First-principles data

When CrBa16Ge16Si15 (R3) is calculated with DFT-r2SCAN, the E_f is -0.48 eV per atom. When Mo3Lu2O12 (C2/c) is calculated with DFT-r2SCAN, the E_f is -2.70 eV per atom.